Calculated properties

InGaZnO$_4$ (amorphous), O atom (bonded to 2 In and 1 Ga; 3.09 Å from the defect) at an O vacancy (charge 0; the missing O was bonded to 2 In and 1 Ga; nearest metals In at 1.4 Å, Ga at 1.7 Å, In at 2.2 Å, Ga at 3.7 Å and Ga at 3.7 Å) by DFT (r2SCAN) (remark: not checked against measurements; a learned potential made the glass; with the core hole its sign may differ) => initial-state O 1s binding-energy shift (relative to its element's mean in the defect-free film) 0.10 eV, initial-state O 1s binding-energy shift (relative to the same atom without the defect) -0.01 eV
amorphous In-Ga-Zn oxide (In:Ga:Zn = 2:1:2), O atom (bonded to 2 In and 1 Zn; 3.83 Å from the defect) at interstitial H (charge -1; as H on metal; nearest metals Zn at 1.7 Å, Zn at 1.7 Å, In at 2.7 Å, In at 3.2 Å and Zn at 3.4 Å) by DFT (r2SCAN) (remark: not checked against measurements; a learned potential made the glass; usually not the lowest form at this charge; without the cell's charged background, about 0.2 eV higher per unit of positive charge; with the core hole its sign may differ) => initial-state O 1s binding-energy shift (relative to its element's mean in the defect-free film) -0.56 eV, initial-state O 1s binding-energy shift (relative to the same atom without the defect) -0.02 eV
non-crystalline In–Ga–Zn oxide with [In]:[Ga]:[Zn] = 1:3:2, O atom (bonded to 2 Ga and 1 Zn; 3.99 Å from the defect) at an O vacancy holding one H (charge +1; as H on metal; the missing O was bonded to 3 Ga; nearest metals Ga at 1.7 Å, Ga at 1.9 Å, Ga at 2.0 Å, Zn at 3.5 Å and Zn at 3.5 Å) by DFT (r2SCAN) (remark: not checked against measurements; a learned potential made the glass; without the cell's charged background, about 0.2 eV higher per unit of positive charge; with the core hole its sign may differ) => initial-state O 1s binding-energy shift (relative to its element's mean in the defect-free film) 0.18 eV, initial-state O 1s binding-energy shift (relative to the same atom without the defect) 0.00 eV